formula & space group & system & theory & remark & result \\
\hline
shorted metal-ferroelectric-metal structure of Pca2_1 Hf$_{0.5}$Zr$_{0.5}$O$_{2}$(001) with N-terminated WN(0001) as top and bottom electrodes & - & 8 cation planes thick, ordered alloy, NiAs-type WN strained to fit the film, abrupt single-domain model, polarization counted from cubic fluorite, planes counted from the interface that the polarization points away from & r²SCAN+rVV10 & not checked against measurements; the electrode is strained by up to 7.2%; the relaxation didn't fully converge; an electrode reconstructed & electronic density of states D(E$_{F}$) in cation layer 1 0.013 per eV per cation; electronic density of states D(E$_{F}$) in cation layer 2 0.00036 per eV per cation; electronic density of states D(E$_{F}$) in cation layer 3 2.3e-05 per eV per cation; electronic density of states D(E$_{F}$) in cation layer 4 2.1e-06 per eV per cation; electronic density of states D(E$_{F}$) in cation layer 5 7.4e-06 per eV per cation; electronic density of states D(E$_{F}$) in cation layer 6 9.7e-05 per eV per cation \\
PdSi & Pnma & Si excess of 0.2 at.% & PBEsol + dilute-defect thermodynamics & the same calculation in r2SCAN missed its lab check on diffusion in compounds; a lower path may exist & E$_{a}$ = E$_{f}$ + E$_{m}$ for diffusion along [010] mediated by Si antisite-vacancy pairs at 300 °C, effective value 1.35 eV; effective diffusion activation energy parallel to b at 300 °C, divacancy mechanism, including formation and migration terms 2.55 eV \\
dissociative attachment process e + Co(O)H → H + CoO⁻ in the gas phase & - & - & CCSD(T)//ωB97X-D3(BJ) & not checked against measurements; some of this molecule's thresholds have a large triples correction; a ground state's spin is unsure & 0 K thermochemical threshold energy 0.93 eV \\
TaAs & I4$_{1}$md & free-standing (112) slab, 1.8 nm thick,, 16-atomic-layer slab, asymmetrically terminated, topmost layer Ta, 300 K, J ∥ [1$\bar{1}$0] & r2SCAN & not checked against measurements; magnetic here, unlike the bulk, perhaps spuriously; functionals differ widely on its moments; very sensitive to the Fermi level & ballistic conductance per unit width 1.58 G₀/nm; Sharvin conductance per unit area 0.0679 ×10¹⁵ S/m²; per-area ballistic conductance ratio (G/A)/(G/A)_bulk 1.55; relative conductivity σ/σ$_{bulk}$ (constant-τ approximation, same τ for both) 0.465; majority-spin fraction of the ballistic conductance 58 % \\
Ru & Fm$\bar{3}$m & Cu substituting for Ru at the (111) coherent twin boundary & PBEsol on r²SCAN geometries & not checked against measurements; the reference site may not be converged & E$_{seg}$ at the site nearest the fault plane, negative for binding 0.100 eV; E$_{seg}$ at the most stable site near the fault, negative for binding -0.084 eV \\
amorphous HfO$_{2}$ with an initial OH coverage of 6.7 nm⁻², after substitution of 6.7 OH/nm² by Cl & - & 1.20 nm² surface cell & r²SCAN+rVV10 & a rebuilt layer, which a real surface needn't reach; one patch of a glass that a learned potential made & avg. Bader partial charge prior to modification, surface Hf binding 2 added Cl 2.72 e; mean QTAIM (Bader) atomic charge of surface Hf in the modified surface, 2 added Cl attached 2.65 e; starting mean length of the surviving Hf–O back bonds at surface Hf to which 2 added Cl will be bonded 2.133 Å; final mean length of surviving Hf–O back bonds at surface Hf coordinated by 2 added Cl 2.091 Å \\
α-cristobalite SiO$_{2}$(101) with a single-silanol density of 4.9 nm⁻² & - & band of the bend of OH bonded to Si (mixed with the Si-O stretch of OH bonded to Si; the lower in wavenumber of 2 such; one mode per cell) at the reacting site before the step O-H* + HfCl4 → O-HfCl3* + HCl, cell area 1.6 nm² & rev-vdW-DF2 & such values missed their lab check in r2SCAN+rVV10 & harmonic frequency 911 cm⁻¹ \\
TaN & Fm-3m & in tension along [100], other stresses relaxed & r2SCAN & in r2SCAN the structure is unstable, or nearly so, even before it's strained & bond distance r_Ta–N (bond with the largest elongation, ε$_{tensile}$ = 0%) 2.198 Å; bond distance r_Ta–N (bond with the largest elongation, ε$_{tensile}$ = 1%) 2.220 Å; bond distance r_Ta–N (bond with the largest elongation, ε$_{tensile}$ = 2.5%) 2.253 Å; bond distance r_Ta–N (bond with the largest elongation, ε$_{tensile}$ = 5%) 2.308 Å; bond distance r_Ta–N (bond with the largest elongation, ε$_{tensile}$ = 7.5%) 2.363 Å; bond distance r_Ta–N (bond with the largest elongation, ε$_{tensile}$ = 10%) 2.418 Å \\
dissociative electron capture by gaseous CoFCl to give CoF + Cl⁻ & - & - & PBE0-D3(BJ)//ωB97X-D3(BJ) & not checked against measurements; a ground state's spin is unsure & 0 K thermochemical threshold energy 0.85 eV \\
pseudomorphic Nb on Pd(110) & - & - & r²SCAN+rVV10 & this method missed its lab check on wetting; the slab's magnetism may be an artefact & energy change per atom on swapping the first monolayer with the substrate's outermost layer -0.99 eV \\
Si(100)-(2×1), with one H on each dimer atom & - & reaction Si-H* + RuCp2 → Si-Ru(C5H5)* + CpH (RuCp2 = bis(cyclopentadienyl)ruthenium), 1.18 nm² cell, gas at 10 Pa & transition-state theory on HSE06-D3(BJ)//r²SCAN+rVV10 & r2SCAN+rVV10 missed its lab check on sticking probabilities & Arrhenius activation energy for reaction from the adsorbed state (250 °C) 1.82 eV; log k (base 10, k in s⁻¹) for the surface reaction from the adsorbed state at 250 °C -4.6; log10 of the rate constant of the reverse reaction in s⁻¹ at 250 °C 12.1; base-10 logarithm of the reactive sticking coefficient, 250 °C -15.7 \\
gas-phase dissociation SiCl(OMe)2⁺ → SiCl(OMe) + OCH3⁺ (rearranged) & - & - & ωB97M-V//ωB97X-D3(BJ) & not checked against measurements & fragmentation energy at 0 K 3.27 eV \\
surface-hydroxylated (0001) α-Al$_{2}$O$_{3}$ (areal density of bridging OH = 15.3 nm⁻²) & - & Cl atom (in BCl2; bonded to B; accepting an H bond from O; one of 2 alike) of the adsorbed product of the step O-H* + BCl3 → O-BCl2* + HCl, adsorbed at an areal density of 0.73/nm² & r²SCAN ΔSCF on r²SCAN+rVV10 geometries & not checked against measurements; the product may have lower forms & Cl 2p3/2 BE shift (reference: Cl attached to B in BCl$_{3}$ vapor) -2.05 eV; initial-state part of BE(Cl 2p3/2) − BE(2p3/2 of B-bonded Cl in BCl$_{3}$ gas) -1.03 eV; final-state contribution to the Cl 2p3/2 core-level shift relative to Cl bonded to B in gas-phase BCl$_{3}$ -1.02 eV \\
lone H ad-atom on Al(111) & - & - & r²SCAN+rVV10 & - & shortest distance to an Al atom at the transition state of the lowest-barrier hop 1.66 Å; saddle-point height over the outermost atom of the clean surface, lowest-energy hopping path 1.50 Å; magnitude of the adatom's Hirshfeld spin moment at the transition state of the lowest-barrier hop 0.00 μ_B \\
reaction Ir(CH2CHCHCH2)Cp(g) + 5/8 CH3OH(g) → Ir(s) + 9/4 CH2CHCHCH2(g) + 5/8 CO(g) & - & - & r²SCAN+rVV10//rev-vdW-DF2 & this method missed its lab check, putting depositions too far uphill & reaction energy from total electronic energies 0.50 eV; thermodynamic driving force as ΔG of reaction at 200 °C, each gas at 1 bar -0.79 eV; thermodynamic driving force as ΔG of reaction at 300 °C, each gas at 1 bar -1.03 eV; thermodynamic driving force as ΔG of reaction at 400 °C, each gas at 1 bar -1.28 eV \\
amorphous InGaZnO$_{4}$ & - & O atom (of a hydroxyl; neighbours Zn at 2.00 Å (which has 4 O), In at 2.17 Å (5 O); H at 0.970 Å; 0.97 Å from the defect) at interstitial H (charge +1; as a hydroxyl; nearest metals Zn at 2.4 Å, Ga at 2.5 Å, In at 2.8 Å, In at 2.9 Å and Zn at 2.9 Å), convolved with a 1 eV broadening function, energies calibrated on the observed peak of ZnO & r²SCAN with a full core hole & such values missed their lab check; a learned potential made the glass; includes a lasting rearrangement of the glass & E$_{onset}$ (O K-edge, σ = 0.25 Mb) 533.11 eV; center of gravity of the O K-edge absorption from 528 to 548 eV 539.31 eV; energy of the 1st of 2 peaks in the oxygen K-edge X-ray absorption spectrum 536.5 eV; photon energy of O K-edge absorption peak 2 of 2 547.2 eV \\
pristine molybdenum (110) substrate & - & As atom (bonded to 4 Mo of the surface) of reacted AsH3 (split into As (on Mo) and 3 × H (on Mo)), adsorbed at an areal density of 0.89/nm² & PBEsol ΔSCF on r²SCAN+rVV10 geometries & its lab check passed, but had no case like this; its calibration, in a metal, may not carry over; other products may be lower & As 3d5/2 core-level binding energy (CLBE, Fermi-level reference, aligned to one measured peak) 40.29 eV \\
wurtzite AlN co-doped with Zn (8.33% of cation sites) and Zr (8.33% of cation sites) & - & (0001) film, -3% biaxial strain, one Al$_{40}$Zn$_{4}$Zr$_{4}$N$_{48}$ SQS, single-domain & PBEsol & the same calculation in r2SCAN+rVV10 missed its lab check & d$_{33}$,f along the film normal 3.51 pm/V \\
Si-Si bond cleavage in Si(SiH$_{3}$)$_{2}$(OH)-SiH$_{3}$ (a cluster model of silicon) by HF$_{2}$⁻ in aqueous solution & - & 4 extra explicit H2O, [etchant] = 1 M, associative pathway & r²SCAN-D4/SMD//B3LYP-D4 & this method missed its lab check; the change with temperature is unreliable & common logarithm of the transition-state theory (TST) rate per bond per second in 1 molar etchant at 80 °C 0.6 \\
gas-phase dissociation Cu(nacnac)(CO)⁺ → Cu(nacnac)⁺ + CO & - & nacnac: N,N'-dimethyl-2,4-pentanediiminato & ωB97M-V//ωB97X-D3(BJ) & not checked against measurements & fragmentation energy at 0 K 1.27 eV \\
bare anatase TiO2(101) & - & ligand transfer O* + Hacac → O-H* + acac*, which hands acac to a top Ti atom (originally bonded to 5 O), 1.55 nm² cell & RPBE//r²SCAN+rVV10 & not checked against measurements & ΔE$_{ads}$ before reaction (negative if bound) 0.07 eV; ΔE from the separated reactants to the product -0.05 eV \\
the gas-phase reaction Hf(CH3)2Cp2 + Si(OH)(NH2)3 → Hf(OSi(NH2)3)(CH3)Cp2 + CH4 & - & second reactant: a molecular model of a silanol on nitride; surface modeled: silicon nitride & PBE0-D3(BJ)//ωB97X-D3(BJ) & not checked against measurements & 298 K activation enthalpy for the singlet channel measured from the separated-reactant asymptote 5.0 kJ/mol \\
Si0.5Ge0.5(100)-(2×1), with one H on each dimer atom & - & reaction Si-H* + PH3 → Si-PH2* + H2, 1.22 nm² cell, gas at 10 Pa & transition-state theory on ωB97M-V//r²SCAN+rVV10 & r2SCAN+rVV10 missed its lab check on sticking probabilities; one random arrangement of the alloy; with estimated vibrations & base-10 logarithm of the per-site net rate in s⁻¹ at 150 °C, assuming no competing reactions -26.0; base-10 logarithm of the per-site net rate in s⁻¹ at 250 °C, assuming no competing reactions -20.8; base-10 logarithm of the per-site net rate in s⁻¹ at 350 °C, assuming no competing reactions -17.3; base-10 logarithm of the per-site net rate in s⁻¹ at 450 °C, assuming no competing reactions -14.7 \\
the reaction CH3CH2OH* + Cl* → CH3CH2O* + HCl* on Rh(111) & - & - & rev-vdW-DF2 & a lower path, on which other bonds change too, may exist & O-H bond length in the transition state (breaking bond) 2.78 Å; TS H···Cl distance (bond formation) 1.32 Å; rigid-slab imaginary frequency at the first-order saddle point, given as a positive number 183 cm⁻¹; q$_{Bader}$(ads) at the TS -0.40 e; zero-point energy contribution to the forward activation barrier -0.23 eV \\